DFT results

CrGe2F6 (#2), neutral fluorine vacancy (site 2 of 3), 36-atom supercell, referenced to the pure elements by rVV10 → ΔEf 4.51 eV
YScSe2 (P4/mmm), neutral Y interstitial, 32-atom cell by r2SCAN meta-GGA (remark: doubtful: a label or description may not fit the structure that was computed) → DOS within ~0.4 eV of EF 0.496 states/eV per atom